Calculated properties

Al(111)/wz-Al0.67Sc0.33N(0001)/Al(111) heterostructure under short-circuit conditions, 8 cation planes thick, ordered alloy with zigzag chains of the rarer cation, fcc Al strained to fit the film, abrupt single-domain model, with 1/3 N removed and 1/3 O added for each outermost cation at its top interface by r2SCAN+rVV10 (remark: not checked against measurements; an electrode reconstructed; such voltages were far off in lab checks, mostly with the wrong sign) -> (φn^top − φn^bottom)/e at zero displacement field -0.38 V
orthorhombic (Pca2_1) Hf0.5Zr0.5O2(111) ferroelectric capacitor with Ru(0001) electrodes at zero bias, 6 cation planes thick, ordered alloy, hcp Ru strained to fit the film, abrupt single-domain model, polarization counted from cubic fluorite, with Ta in place of all the outermost cations and 1/2 O added for each outermost cation at its top interface by LDA on r2SCAN+rVV10 geometries (remark: not checked against measurements; such voltages were far off in lab checks, mostly with the wrong sign) -> (φn^top − φn^bottom)/e at zero displacement field -0.47 V
shorted PbTiO3 FeCAP (P4mm phase, (001) orientation) with SrO-terminated SrRuO3(001) on both sides, 17 cation planes thick, ending in TiO2, cubic perovskite SrRuO3 strained to fit the film, abrupt single-domain model, with Sn in place of all the outermost cations at its top interface by LDA on r2SCAN+rVV10 geometries (remark: not checked against measurements; sensitive to spin; a band edge is near the Fermi level in r2SCAN+rVV10, so carriers may spill into the film; carriers spilled into the film in r2SCAN+rVV10, so barriers and fields reflect a pinned band edge, not the interface; such voltages were far off in lab checks, mostly with the wrong sign) -> (φn^top − φn^bottom)/e at zero displacement field -0.25 V
IrAl(001)/PbTiO3(001)/IrAl(001) capacitor (P4mm film, Ir-terminated electrodes) under short-circuit boundary conditions, 16 cation planes thick, ending in TiO2 below and PbO above, CsCl-type IrAl strained to fit the film, abrupt single-domain model by LDA on r2SCAN+rVV10 geometries (remark: not checked against measurements; the electrode is strained by up to 8.3%; carriers spilled into the film in r2SCAN+rVV10, so barriers and fields reflect a pinned band edge, not the interface; such voltages were far off in lab checks, mostly with the wrong sign) -> (φn^top − φn^bottom)/e at zero displacement field 0.39 V
a shorted capacitor of polar (Pca21) Hf0.5Zr0.5O2 (001) between W(110) electrodes, 8 cation planes thick, ordered alloy, bcc W strained to fit the film, abrupt single-domain model, polarization counted from cubic fluorite, with Y in place of all the outermost cations and 1/2 O removed for each outermost cation at its top interface by r2SCAN+rVV10 (remark: not checked against measurements; such voltages were far off in lab checks, mostly with the wrong sign) -> (φn^top − φn^bottom)/e at zero displacement field 0.14 V
orthorhombic (Pca2_1) Hf0.5Zr0.5O2(001) ferroelectric capacitor with Mo(110) electrodes at zero bias, 8 cation planes thick, ordered alloy, bcc Mo strained to fit the film, abrupt single-domain model, polarization counted from cubic fluorite, with Al in place of all the outermost cations and 1/2 O removed for each outermost cation at its top interface by PBEsol on r2SCAN+rVV10 geometries (remark: not checked against measurements; such voltages were far off in lab checks, mostly with the wrong sign) -> (φn^top − φn^bottom)/e at zero displacement field 0.41 V
a shorted capacitor of wurtzite Al0.67Sc0.33N (0001) between Pt(111) electrodes, 8 cation planes thick, ordered alloy with zigzag chains of the rarer cation, fcc Pt strained to fit the film, single domain, with 1 N added for each outermost cation at its top interface by PBEsol on r2SCAN+rVV10 geometries (remark: not checked against measurements; an interface reacted; such voltages were far off in lab checks, mostly with the wrong sign) -> (φn^top − φn^bottom)/e at zero displacement field 0.04 V
shorted PbTiO3-based FeCAP (P4mm phase, (001) orientation) with Pd(001) electrodes, 16 cation planes thick, ending in TiO2 below and PbO above, fcc Pd strained to fit the film, abrupt single-domain model by TASK on r2SCAN+rVV10 geometries (remark: not checked against measurements; carriers spilled into the film in r2SCAN+rVV10, so barriers and fields reflect a pinned band edge, not the interface; such voltages were far off in lab checks, mostly with the wrong sign) -> (φn^top − φn^bottom)/e at zero displacement field 0.81 V
shorted metal-ferroelectric-metal structure of Pca2_1 Hf0.5Zr0.5O2(001) with Ti-terminated TiN(111) as top and bottom electrodes, 8 cation planes thick, ordered alloy, rock-salt TiN strained to fit the film, abrupt single-domain model, polarization counted from cubic fluorite, with 1/6 O removed for each outermost cation at its top interface by RPBE on r2SCAN+rVV10 geometries (remark: not checked against measurements; a band edge is near the Fermi level in r2SCAN+rVV10, so carriers may spill into the film; such voltages were far off in lab checks, mostly with the wrong sign) -> (φn^top − φn^bottom)/e at zero displacement field -0.12 V
a shorted capacitor of tetragonal (P4mm) PbTiO3 (001) between Pt(001) electrodes, 17 cation planes thick, ending in TiO2, fcc Pt strained to fit the film, abrupt single-domain model, with Zr in place of all the outermost cations at its top interface by PBEsol on r2SCAN+rVV10 geometries (remark: not checked against measurements; a band edge is near the Fermi level in r2SCAN+rVV10, so carriers may spill into the film; such voltages were far off in lab checks, mostly with the wrong sign) -> (φn^top − φn^bottom)/e at zero displacement field 0.35 V